At the DFT (PBEsol) level, MnP-type PtSi (remark: not checked against measurements; the lattice has imaginary phonons at 295 K in one or more functionals) shows a G/A (ballistic) across (001) of 0.396 ×10¹⁵ S/m², a G/A (ballistic) across (100) of 0.438 ×10¹⁵ S/m², a G/A (ballistic) across (010) of 0.434 ×10¹⁵ S/m², a G/A (ballistic) across (110) of 0.438 ×10¹⁵ S/m², a G/A (ballistic) across (101) of 0.442 ×10¹⁵ S/m² and a G/A (ballistic) across (011) of 0.438 ×10¹⁵ S/m². At the RPBE//rev-vdW-DF2 level, C2 on the Si-terminated (10-12) surface of NbSi2 (remark: the same calculation in rev-vdW-DF2 missed its lab check) shows an E_f (vs. CH4(g), H2(g)) of 3.87 eV.